Simulation summary

Q: What does r²SCAN give for Se substituting for S in La3Bi2S [P-3m1] (1 in 4)?
A: The energy of substitution is 0.18 eV.

Q: What does PET-OMat-S (machine-learned potential) give for PbSnIn$_2$Au$_8$Sb$_4$ [#65]?
A: The G$_H$ is 8.16 GPa, the E$_{VRH}$ is 23.49 GPa, the maximum phonon frequency at Γ (simulation cell) is 129.6 cm⁻¹, the mixing enthalpy with respect to I4/mmm Au$_4$InSnSb$_2$ and I4/mmm Au$_4$InPbSb$_2$ is -3.322 meV/atom, the polycrystalline Poisson's ratio ν (Hill average) is 0.440 and the aggregate compressional wave velocity V$_P$ is 2.600 km s⁻¹.

Q: What does r²SCAN give for neutral V$_{Mo}$ in ordered W$_{0.5}$Mo$_{0.5}$Se$_2$ [#160] (relative to the pure elements, supercell of 24 atoms) (remark: doubtful: it includes the strain energy of another functional's geometry)?
A: The formation energy E$_f$ is 5.56 eV.

Q: What does rVV10 give for ordered Hf$_{0.5}$Ti$_{0.5}$S$_2$ [#12]?
A: The bulk elastic modulus is 41 GPa.

Task: estimate the PET-OMat-S (machine-learned potential) result for YbZn2As2 [P-3m1] (remark: doubtful: it relaxed to a cell whose proportions differ from the given one's by over 8%).
Answer: formation energy from the elements -0.56 eV atom⁻¹

Q: What does r2SCAN+D4 give for Al$_{Zn}$ (site 1 of 2) in ordered Cd$_{0.4}$Zn$_{0.6}$O [#44] (1/9 substitution) (remark: doubtful: it includes the strain energy of another functional's geometry)?
A: The energy of substitution is -3.60 eV.

Q: What does LDA give for Ge$_{Ga}$ in Ga$_2$Zn$_7$Sc$_3$ [#12] (1/6 substitution)?
A: The N(E) within ~0.4 eV of E$_F$ is 0.612 states/eV per atom.

Q: What does Stillinger-Weber (force field) give for ordered Cd$_{0.2}$Hg$_{0.2}$Zn$_{0.6}$S [#6]?
A: The polycrystalline transverse sound velocity is 2.496 km s⁻¹ and the Debye temperature from elastic constants is 298.6 K.